Simulation summary

According to r2SCAN+rVV10, TaSeS (R3m) has a net magnetization of 0.24 μB per atom. According to DFT-r2SCAN, Li2BeH4 (I4_1/a) has a net magnetization of 0.00 μB per atom. According to DFT-r2SCAN, TaN2 (I4/mcm) has a net magnetization of 0.00 μB per atom. At the DFT-PBE level, CsTl4F5 (I4/mmm) shows a net magnetization of 0.00 μB per atom. According to DFT-r2SCAN, wurtzite-stannite Cu2HgSiSe4 has a net magnetization of 0.00 μB per atom. According to DFT-PBE, FeZn2 (P4/mmm) has a net magnetization of 0.00 μB per atom. According to DFT-PBEsol, La4C2Cl5 (Immm) has a net magnetization of 0.00 μB per atom. According to DFT-r2SCAN, NaMnH3 (Pm-3m) has a net magnetization of 0.83 μB per atom. At the DFT-PBE level, CoAl2Si (P42/mnm) shows a net magnetization of 0.00 μB per atom. According to DFT-PBE, NiSc2TiO6 (R3) has a net magnetization of 0.00 μB per atom. According to DFT-r2SCAN, Ba5SrO2(CO4)2 (P1) has a net magnetization of 0.00 μB per atom. At the DFT-r2SCAN level, Cs4MnS4 (P2/m) shows a net magnetization of 0.00 μB per atom.